DFT results

## ScZr3C2 (space group P-3m1)
DFT (r2SCAN) results
E_form: -0.7 eV/atom

## Be2Ge2AsP3 (space group C2)
DFT (r2SCAN) results
E_form: -0.3 eV/atom

## CaTi4Sn3O12 (space group P21/m)
DFT (r2SCAN) results
E_form: -2.7 eV/atom

## double hexagonal close-packed lanthanum
r2SCAN+rVV10 results
E_form: 0.0 eV/atom

## LiMgNiZn3 (space group C2)
hybrid DFT (HSE06) results
E_form: -0.2 eV/atom

## Zn3In3Al4SnSbN12 (space group P1)
DFT (r2SCAN) results
E_form: -0.6 eV/atom

## Cu24Al7Sb (space group Pm-3m)
DFT (r2SCAN) results
E_form: -0.1 eV/atom

## Na3HI2 (space group Pnma)
r2SCAN+rVV10 results
E_form: -1.0 eV/atom

## MgAl2Te4 (space group R-3m)
rev-vdW-DF2 results
E_form: -0.5 eV/atom

## TiGeSi10N16 (space group Pm)
DFT (r2SCAN) results
E_form: -1.2 eV/atom

## dibarium ferrite (space group P63/mmc)
r2SCAN+U results
E_form: -2.3 eV/atom

## FeNiGa4 (space group P4/mmm)
r2SCAN+rVV10 results
E_form: -0.2 eV/atom

## Si7C7H (space group P-3m1)
r2SCAN+rVV10 results
E_form: -0.3 eV/atom

## AgAlF8 (space group C2/m), without spin polarization
r2SCAN+rVV10 results
E_form: -2.0 eV/atom

## HfFe6Ge6 (space group Immm)
DFT (r2SCAN) results
E_form: -0.2 eV/atom

## CrTi2VN4 (space group I-4m2)
DFT (r2SCAN) results
E_form: -1.5 eV/atom

## Hf3GeO8 (space group P-1)
DFT (r2SCAN) results
E_form: -3.2 eV/atom

## D022 tantalum trialuminide
r2SCAN+rVV10 results
E_form: -0.4 eV/atom
experimental value: formation enthalpy = -95.3 kJ/mol (298 K, Knudsen effusion mass spectrometry)

## Ti2Hg2N (space group P-3m1)
DFT (r2SCAN) results
E_form: -0.9 eV/atom

## Pb3Ti2O7 (space group Cmc21)
r2SCAN+rVV10 results
E_form: -2.3 eV/atom

## Na2HgSe2 (space group C2/m)
r2SCAN+rVV10 results
E_form: -0.9 eV/atom

## BeAlAsTe (space group R3m)
HSE06+D3 results
E_form: -0.5 eV/atom

## BaNb2O4 (space group P63/mmc)
DFT (r2SCAN) results
E_form: -2.8 eV/atom

## Li4CuGa2SbS8 (space group P-42m)
r2SCAN+rVV10 results
E_form: -1.0 eV/atom

## Cs2Cu2TiGeO6 (space group P21/m)
DFT (r2SCAN) results
E_form: -1.9 eV/atom

## Y8ZrN11 (space group P4mm)
DFT (r2SCAN) results
E_form: -1.7 eV/atom

## CuGeSbTe (space group P3m1)
r2SCAN+rVV10 results
E_form: 0.0 eV/atom

## Na2ScInSe4 (space group R-3m)
DFT (r2SCAN) results
E_form: -1.4 eV/atom

## SrV11As8O35 (space group P4)
r2SCAN+U results
E_form: -2.1 eV/atom

## V2NiPt5 (space group P4/mmm)
DFT (r2SCAN) results
E_form: -0.5 eV/atom

## KHf20HTe8 (space group Pm)
DFT (r2SCAN) results
E_form: -0.5 eV/atom

## gallium vanadate (space group R-3)
r2SCAN+rVV10 results
E_form: -2.3 eV/atom